Computed values

Task: estimate the r2SCAN molecular dynamics result for one impact of a neutral 50 eV Ar atom on β-Si3N4(0001) (6.0 NH2, 6.0 NH per nm²) after NH2 → Cl exchange at 6.0 per nm² (impinging normally, impact parameters 0.08 Å (H, 0.7 Å above the top) and 0.49 Å (N, 0.1 Å below the top), slab 0 K, at the peak-force instant for the projectile) (remark: one trajectory, not a mean).
Answer: force on the incident particle 25.3 eV/Å, separation between the projectile and its nearest N neighbour 1.61 Å, depth of the impinging particle referenced to the topmost atom of the host (positive downwards) -0.84 Å and projectile kinetic energy Ek 20.37 eV

Task: estimate the optB88-vdW//rev-vdW-DF2 result for the reaction HfH(NH2)(Cp)* → HfH(Cp)* + NH2* on Hf/N-terminated HfN(100) (remark: the same calculation in rev-vdW-DF2 missed its lab check).
Answer: activation energy from the adsorbed reactant 1.25 eV

Task: estimate the r2SCAN on r2SCAN+rVV10 geometries result for a surface N atom (bonded to 2 H and Si, and to Zr of the adsorbate; 0.1 Å below the adsorbate-free surface's top heavy atom) beside intact adsorbed Zr(NMe2)4 on NH2/H-terminated Si(100)-(2×1) (one of each per dimer, all NH2 on the same side of the dimer row) (adsorbate coverage of 0.85 per nm²).
Answer: Bader atomic charge q(N) in the electronic ground state -1.63 e and Bader charge of N with the core hole (hole charge included) -1.46 e

Task: estimate the r²SCAN result for titanium aluminide (TiAl) [P4/mmm, tetragonal] (L1₀ structure, shear on the (111) plane in the [1-10] direction, all other stress components relaxed) (remark: run without spin, though a magnetic state lies lower at the highest stress).
Answer: strain normal to the shear plane at 1.4% shear strain 0.0 %, strain normal to the shear plane at 3.5% shear strain 0.0 %, strain normal to the shear plane at 7% shear strain 0.1 %, strain normal to the shear plane at 10.5% shear strain 0.3 %, strain normal to the shear plane at 14% shear strain 0.5 % and strain normal to the shear plane at 17.5% shear strain 0.8 %

Q: What does r²SCAN give for an O atom (bonded to 3 Ga; 3.01 Å from the defect) at interstitial H (charge +1; as a hydroxyl; nearest metals Ga at 2.4 Å, Ga at 2.5 Å, Ga at 2.7 Å, Ga at 3.1 Å and Ga at 3.4 Å) in amorphous Ga-Zn mixed oxide with a molar Ga-to-Zn ratio of 5:1 (remark: such values missed their lab check; a learned potential made the glass; includes a lasting rearrangement of the glass)?
A: The NQCC C_Q for ¹⁷O is 6.36 MHz and the EFG asymmetry parameter η is 0.16.

Q: What does r2SCAN+rVV10 give for the CoAl(110)/w-Ga0.67Sc0.33N(0001)/CoAl(110) heterostructure under short-circuit boundary conditions (8 cation planes thick, ordered alloy with zigzag chains of the rarer cation, CsCl-type CoAl strained to fit the film, abrupt single-domain model, at the interface that the polarization points away from) (remark: not checked against measurements; the electrode is strained by up to 6.6%)?
A: The N_contacts/A for N(film)–Co(electrode) is 9.4 per nm², the smallest interatomic separation between film-side N and electrode-side Co is 1.99 Å, the average N(film)–Co(electrode) contact distance is 2.11 Å, the N_contacts/A for N(film)–Al(electrode) is 7.0 per nm², the smallest interatomic separation between film-side N and electrode-side Al is 2.06 Å and the average N(film)–Al(electrode) contact distance is 2.11 Å.

Task: estimate the r²SCAN result for an O atom (bonded to 4 In; 3.29 Å from the defect) at interstitial H (charge -1; as a hydroxyl; nearest metals In at 2.6 Å, In at 2.7 Å, In at 2.7 Å, In at 3.0 Å and In at 3.1 Å) in amorphous indium gallium zinc oxide with an atomic ratio of In:Ga:Zn = 4:1:1 (remark: such values missed their lab check; a learned potential made the glass; it may ionize in a larger cell; metals trap two of the electrons, and in HSE06 such forms are almost never as stable as charge +1; the sign means little, as η is near 1).
Answer: NQCC C_Q for ¹⁷O 2.39 MHz and EFG asymmetry parameter η 0.94

Task: estimate the PBEsol ΔSCF on r2SCAN+rVV10 geometries result for a surface Ti atom (bonded to 4 O, and to O of the adsorbate; 1.5 Å below the adsorbate-free surface's top heavy atom) beside reacted butanal (turned into C4H9O2 (with OH from the slab, on Ti)) on hydroxylated anatase TiO2(001), with 4.7 terminal OH per nm² (coverage 0.78 per nm²) (remark: the real surface's full reconstruction is left out; other products may be lower; less sure for a transition metal in a compound).
Answer: binding energy offset of the titanium 2p3/2 photoemission peak from the substrate's own peak -0.31 eV

Task: estimate the r2SCAN on r2SCAN+rVV10 geometries result for the 2H polytype of MoSe2 (P63/mmc) with oxygen replacing 6.25% of the selenium (2.0×10²¹ dopant atoms per cm³) (periodically doped bulk layered solid, neutral dopants, cell held at the pristine r2SCAN+rVV10 size and shape, no spin-orbit interaction) (remark: the same calculation in HSE06 missed its lab check; other states lie between the host-like edges).
Answer: calculated ΔEg on doping (host-like band edges) -0.054 eV

Task: estimate the G0W0@ωB97X-D3(BJ)//ωB97X-D3(BJ) result for gaseous SiCl(NH2)3 (name: triaminochlorosilane).
Answer: binding energy of the occupied level numbered 1 from the HOMO, degenerate sets counted once 9.8 eV, binding energy of the occupied level numbered 2 from the HOMO, degenerate sets counted once 10.3 eV, binding energy of the occupied level numbered 3 from the HOMO, degenerate sets counted once 10.9 eV, binding energy of the occupied level numbered 4 from the HOMO, degenerate sets counted once 11.6 eV, binding energy of the occupied level numbered 5 from the HOMO, degenerate sets counted once 11.8 eV and binding energy of the occupied level numbered 6 from the HOMO, degenerate sets counted once 13.5 eV

Q: What does PBEsol on HSE06 geometries give for a Ca dopant on a Ga site neighboring a Mg dopant on a Ga site (Ca(Ga)–Mg(Ga)) in hexagonal gallium nitride (charge -1, spin 1/2, about Cs symmetry, nucleus: Ga with 4 N at 1.93 to 1.95 Å, 4.65 Å from the atom with the most spin, mean of 2 alike) (remark: the isotropic part lacks core polarization)?
A: The gallium-69 contact hyperfine constant is -4.44 MHz and the ⁶⁹Ga anisotropic hyperfine parameter b (A∥ = a + 2b) is 2.70 MHz.

Task: estimate the LAK with a full core hole on r2SCAN geometries result for an O atom (neighbours Ga at 1.84 Å (which has 4 O), In at 2.16 Å (4 O), In at 2.19 Å (6 O), In at 2.44 Å (6 O); 2.66 Å from the defect) at an O vacancy (charge +2; the missing O was bonded to 2 In, 1 Ga and 1 Zn; nearest metals Zn at 2.3 Å, Ga at 2.3 Å, In at 2.4 Å, In at 2.4 Å and Zn at 3.7 Å) in amorphous InGaZnO4 cooled from the melt at 3 K/ps (remark: such values missed their lab check; a learned potential made the glass).
Answer: ΔE_onset (O K-edge XAS, relative to the same atom without the defect) -0.07 eV and shift of the intensity-weighted mean energy of the O K-edge absorption vs. the same atom with the defect absent 0.16 eV